{"compound": "τ-manganese aluminum", "space_group": "P4/mmm", "system": "ε_[100] = -1%, uniaxial", "method": "PBEsol+DMFT", "highest long-lived on-site d-electron moment in the paramagnetic (PM) phase [μB]": 2.522, "largest instantaneous d-shell moment m_inst [μB]": 2.938}